Calculated properties

Formula  Symmetry  Case  Method  Remark  Result
Ru(10$\bar{1}$5) surface  P6$_3$/mmc, hexagonal  outer planes as cut: Ru/Ru/Ru/Ru at depths of 0.0/0.7/0.8/1.5 Å  RPBE//rev-vdW-DF2  not checked against measurements  E$_{surf}$ 2.7 J m⁻²
the reaction MoCpCl* → MoCl* + (Cp)* on Mo(110)  -  -  RPBE//rev-vdW-DF2  this method puts whole depositions too far uphill  reaction energy with each species adsorbed separately 0.21 eV
OH-terminated wz-CoO(0001), 5.7 bridge-bonded OH per nm², a model for cobalt's native oxide  -  reaction O-H* + HfCl4 → O-HfCl3* + HCl at a full inhibitor layer of aniline (bound by aniline + OH* → C6H6N* + H2O; 3.6 per nm²), 1.40 nm² cell, gas at 10 Pa  transition-state theory on r²SCAN+rVV10  not checked against measurements; a higher saddle may lie on the way; from a constrained structure, not a true saddle; the rate leaves out the wait in a deeper state, so may be far too fast; with estimated vibrations  Arrhenius activation energy of the surface reaction starting from the adsorbed state at 250 °C 0.93 eV; log10 of the attempt frequency for reaction from the adsorbed state in s⁻¹ at 250 °C 13.1; log10 k$_{fwd}$ (k$_{fwd}$ in s⁻¹, adsorbed reactant) at 250 °C 4.1; log10 of the fraction of impinging molecules that react at 250 °C 0.0
MoOCl$_4$···Si(OH)$_2$(OSiH$_3$)$_2$ precursor complex for gas-phase conversion to MoO(OSi(OH)(OSiH$_3$)$_2$)Cl$_3$ and HCl  -  singlet; second reactant: a molecular model of a geminal silanol; surface modeled: silica  PW6B95-D3(BJ)//ωB97X-D3(BJ)  not checked against measurements  H − H(separated reactants) at 298 K -74.2 kJ/mol
transition state of the gas-phase reaction Hf(MeCp)2(CH3)2 + Si(NH2)4 → Hf(NHSi(NH2)3)(MeCp)(CH3)2 + MeCpH  -  singlet path; second reactant: a molecular model of an amino group; surface modeled: silicon nitride; MeCpH: 1-methylcyclopentadiene  ωB97X-D3(BJ)  another of the model's groups binds in the highest saddle, which may lie too low  length of the breaking Hf–C bond 3.12 angstrom; Mayer bond index of the breaking Hf···C bond 0.43; length of the breaking H–N bond 1.35 angstrom; Mayer bond index of the breaking H···N bond 0.34; interatomic distance R(Hf-N) of the incipient bond 2.25 angstrom; MBO of the forming Hf–N bond 0.61
rock-salt AlN co-doped with 8.33 at.% Ca and 8.33 at.% Ti (cation basis)  -  stress-free, one quasi-random Al40Ca4Ti4N48 cell  r²SCAN+rVV10  -  cell volume normalised by the number of cation sites 17.67 Å³
gas-phase dissociative electron attachment e⁻ + SiH3(NEt2) → SiH2(NEt2)⁻ + H  -  -  CCSD(T)//ωB97X-D3(BJ)  not checked against measurements  thermochemical reaction threshold ΔE(0 K) 2.65 eV
SiO$_2$(101) surface (α-cristobalite) bearing 4.9 OH/nm² as single silanols  -  reaction O-SiMe3* + SiCl4 → O-SiCl3* + SiMe3Cl (inhibitor's displacement; following O-H* + SiMe3(NMe2) → O-SiMe3* + HNMe2; the grafted Si is bonded to one O of the surface), 1.63 nm² cell  RPBE//r²SCAN+rVV10  not checked against measurements  reactant adsorption energy (negative if bound) 0.31 eV; reaction energy from separated reactants to separated products -0.21 eV; energy change from separated reactants to products still adsorbed on the surface 0.10 eV; E$_{des}$ of the gaseous product -0.31 eV